Task: estimate the r²SCAN+rVV10 result for hexafluoroacetylacetone (enol) adsorbed on amorphous SiO2 with 2.1 OSiMe3 and 2.1 OH per nm² (adsorbed without dissociation, 0.69/nm²) (remark: one small patch, and a learned potential made the glass; the surface is metastable, as it has a lower form).
Answer: net Bader charge on the adsorbate -0.05 e and vacuum level shift on adsorption 0.11 eV

Q: What does RPBE give for the Σ3 (110) twist grain boundary in bcc Fe (remark: not checked against measurements)?
A: The work of separation is 3.98 J/m².

Q: What does rev-vdW-DF2 give for CNH2 adsorbed on Si-terminated ZrSi2(021) (axes c < a < b)?
A: The shortest bond from adsorbate C to surface Si is 1.84 Å, the shortest bond from adsorbate C to surface Zr is 2.27 Å, the shortest bond from adsorbate N to surface Zr is 2.48 Å, the C-N bond length within the adsorbate is 1.39 Å and the N-H bond length within the adsorbate is 1.02 Å.

Q: What does HSE06 ΔSCF on r²SCAN geometries give for an As<sub>Al</sub> center in aluminum nitride (charge 0, atom: As with 3 N at 1.93 to 1.94 Å, part of the defect) (remark: such values missed their lab check)?
A: The core-level As 3d binding-energy shift (relative to As on Al's site at charge +2) is -2.55 eV.

Task: estimate the r²SCAN+rVV10 result for the band of the O-H stretch of OH bonded to Ge (2 modes per cell) at the reacting site before the step O-H* + Hf(NMe2)4 → O-Hf(NMe2)3* + HNMe2 on germanium (100)-(2×1) surface with one OH group and one hydrogen atom per dimer and the groups lined up on one side of the row (slab model with a cell area of 1.3 nm²) (remark: not checked against measurements; this method's intensities are noisy on Si and Ge, and weak ones by twofold or more).
Answer: infrared intensity (per cell, field normal to the surface) 43 km/mol

Task: estimate the LAK on r²SCAN geometries result for 4H-SiC (P63mc) doped with gallium to 3.0×10²¹ cm⁻³ (6.25% of the carbon sites) (r2SCAN cell dimensions of the dopant-free crystal, periodic neutral dopants, h site 4-fold coordinated by Si, local point group 3m, spin-orbit effects excluded) (remark: not checked against measurements; another form is close in energy, and other methods may prefer it; the valence band edge is ill-defined).
Answer: shift on doping of the lowest level into which the valence band edge splits (majority spin) -0.273 eV, spectral weight of the lowest level into which the valence band edge splits (majority spin) 69 %, shift on doping of the second-lowest level into which the valence band edge splits (majority spin) 2.368 eV and spectral weight of the second-lowest level into which the valence band edge splits (majority spin) 21 %

Task: estimate the HSE06 result for an adatom of In on free-standing monolayer 1T-HfS2 (remark: such sites, shapes and spins missed their lab check).
Answer: height of the In atom above the sheet's outer atomic plane (charge +1) 2.17 Å and Bader charge of the In atom (charge +1) 0.80 e

Task: estimate the ωB97M-V//ωB97X-D3(BJ) result for the gas-phase dissociation Hf(SiMe3)Cl3⁺ → HfCl3 + SiMe3⁺ (remark: not checked against measurements).
Answer: dissociation energy at 0 K 0.82 eV

Q: What does HSE06 give for a C<sub>i</sub> center in β-silicon nitride (space group P6<sub>3</sub>/m, no. 176) (μ<sub>tot</sub>(q = +1) = 1 μB, μ<sub>tot</sub>(q = 0) = 2 μB, q = +1 in a metastable atomic configuration)?
A: The transition level above valence band (+1/0) is 1.09 eV and the transition level below conduction band (+1/0) is 4.68 eV.

Q: What does PBE0-D3(BJ) give for the gas-phase reaction Si(NHEt)(NMe2)3 → SiH(NMe2)3 + HN=CHMe?
A: The magnitude of the transition state's imaginary frequency is 492 cm-1, the C-H distance in the transition state (breaking bond) is 1.950 Å, the Si-N distance in the transition state (breaking bond) is 1.915 Å and the Si-H distance in the transition state (forming bond) is 1.658 Å.

Q: What does ωB97X-D3(BJ) give for gaseous TeH(tBu)⁺ (doublet, cation of: (tert-butyl)hydridotellurium)?
A: The Hirshfeld charge on the Te atom is 0.65 e, the Hirshfeld charge on the lone H on the central Te is 0.06 e, the Hirshfeld charge on the tert-butyl ligand is 0.29 e, the Hirshfeld spin population on the Te atom is 0.93, the Hirshfeld spin population on the lone H on the central Te is 0.01 and the Hirshfeld spin population on the tert-butyl ligand is 0.06.

Q: What does TASK on r²SCAN geometries give for the F-43m InAs host with magnesium incorporated at 3.12% of the indium lattice positions (5.6×10²⁰ cm⁻³) (non-SOC calculation, ordered array of charge-neutral dopants, undoped r2SCAN+rVV10 cell parameters) (remark: the same calculation in HSE06 missed its lab check)?
A: The calculated change in the band gap on doping (between the host-like band edges) is 0.087 eV.

Q: What does r²SCAN on r²SCAN+rVV10 geometries give for reacted CF3COOH (split into OH (on Si) and C2F3O (on Ni and Si)) on bare NiSi(010), in the setting Pnma, whose b is the shortest axis (coverage 0.89 per nm²) (remark: the thin slab distorts; the surface is metastable, as it has a lower form; other products may be lower)?
A: The work function with the adsorbate is 5.37 eV.

Task: estimate the r²SCAN+rVV10 result for the hydrogen-terminated (100) surface of Si<sub>0.5</sub>Ge<sub>0.5</sub> in the 2×1 reconstruction, each dimer atom singly capped, following adsorption of 19.6 oxygen atoms per square nanometer (in-plane supercell area: 1.23 nm2) (remark: a rebuilt layer, which a real surface needn't reach; one random arrangement of the alloy).
Answer: mean Bader charge before the modification (lifted surface Ge bonded to 3 O of the added atoms) 0.14 e and mean Bader charge after the modification (lifted surface Ge bonded to 3 O of the added atoms) 2.29 e

Q: What does r²SCAN on r²SCAN+rVV10 geometries give for one HF molecule in hydrogenated amorphous carbon (a-C:H) with 36% H (modelled as C96H54) (at one cell's bottleneck, in a ring of 17 C atoms, centred 1.6 Å from the nearest atom of the undisturbed glass, closest contact F to H 1.91 Å) (remark: not checked against measurements; the glass is a bond-switching model)?
A: The barrier to permeation (highest point of the easiest path through the glass, relative to the free gas) is 0.80 eV and the barrier to diffusion (highest point of the easiest path through the glass, relative to the lowest site) is 1.23 eV.

Task: estimate the harmonic transition-state theory on rev-vdW-DF2 result for cyclo[CH<sub>2</sub>CH<sub>2</sub>CH<sub>2</sub>CHCH]* → cyclo[CH<sub>2</sub>CH<sub>2</sub>CHCHCH]* + H* on Ru/Si-terminated CsCl-type RuSi(110) (remark: this method missed its lab check on barriers).
Answer: log10 of the forward rate constant in s⁻¹ (200 °C) 3.9, log10 of the forward rate constant in s⁻¹ (300 °C) 5.5, log10 of the forward rate constant in s⁻¹ (400 °C) 6.7, log10 of the backward rate constant in s⁻¹ (300 °C, per site at unit coverages) 7.8 and log10 of the reaction probability per collision from the gas (300 °C) -3.3

Q: What does ωB97M-V//ωB97X-D3(BJ) give for gaseous Ir(PH3) (name: (phosphine)iridium) (remark: not checked against measurements)?
A: The vertical ionization energy is 7.40 eV, the adiabatic ionization energy is 7.26 eV and the vertical electron affinity is 0.41 eV.

Task: estimate the DD-r²SCAN result for a W<sub>Sn</sub> center in tetragonal rutile tin dioxide (net spin moment: 0 μB for charge +2, 1 μB for charge +1) (remark: such values missed their lab check).
Answer: vertical emission energy if radiative (electron capture at charge +2) 0.60 eV, vertical photoionization energy (electron release from charge +1) 2.48 eV, vertical emission energy if radiative (hole capture at charge +1) 1.51 eV and vertical photoionization energy (hole release from charge +2) 3.39 eV

Task: estimate the DLPNO-CCSD(T)/CBS//B3LYP-D4 plus ωB97M-V/SMD solvation result for the aqueous cleavage of the Si-Si bond of SiH2(OH)-SiH(SiH3)2 (a cluster model of silicon) by water (3 further explicit waters, in pure water, direct path with no adduct) (remark: this method missed its lab check).
Answer: Gibbs energy barrier at 25 °C (largest rise from the reactants or any minimum reached first) 95.1 kJ/mol and log10 of the Eyring rate per bond in s⁻¹ (25 °C, in pure water) -3.9

Task: estimate the r²SCAN-D4//ωB97X-D3(BJ) result for gaseous TaI2 (name: tantalum diiodide) (remark: the doublet is spin-contaminated, so the true gap may differ much; a ground state's spin is unsure).
Answer: electronic energy of the doublet relative to the quartet 0.22 eV

Q: What does RPBE//rev-vdW-DF2 give for cyclo[CH<sub>2</sub>CH<sub>2</sub>CH<sub>2</sub>CH<sub>2</sub>CH]_ads → cyclo[CH<sub>2</sub>CH<sub>2</sub>CH<sub>2</sub>CHCH]_ads + H_ads at the molybdenum (110) surface (remark: not checked against measurements)?
A: The reaction energy (each species adsorbed separately) is -0.53 eV.

Task: estimate the r²SCAN ΔSCF on r²SCAN+rVV10 geometries result for a C atom (in CHO2; bonded to H and 2 O) of reacted HCOOH (split into CHO2 (on Ta) and H (on N)) on distorted, bare (100) slab of cubic TaN (0.65 nm⁻² coverage) (remark: not checked against measurements; the thin slab distorts; the surface is metastable, as it has a lower form; the slab is probably too thin, so it may be 0.4 eV off; other products may be lower).
Answer: core-level C 1s binding-energy shift (relative to C bonded to H and 2 O in gaseous HCOOH, after adding the adsorbate-free surface's work function) -4.89 eV, initial-state part of the C 1s shift (relative to C bonded to H and 2 O in gaseous HCOOH, after adding the adsorbate-free surface's work function) 0.22 eV and final-state (screening) part of the C 1s shift (relative to C bonded to H and 2 O in gaseous HCOOH, after adding the adsorbate-free surface's work function) -5.11 eV

Q: What does ωB97M-V//ωB97X-D3(BJ) give for the dissociation of gaseous P(OH)<sub>2</sub> into P(OH) and OH (remark: not checked against measurements)?
A: The bond dissociation energy at 0 K is 4.13 eV.

Q: What does r²SCAN+rVV10 give for the reaction Sn* + 4 F* + Hacac(g) → Sn vacancy + SnF3(acac)(g) + HF(g) at a top Sn atom (originally bonded to 6 F) on SnF4(001) (1.65 nm² cell) (remark: this method missed its lab check on which materials etch)?
A: The overall reaction energy per atom removed is 4.05 eV.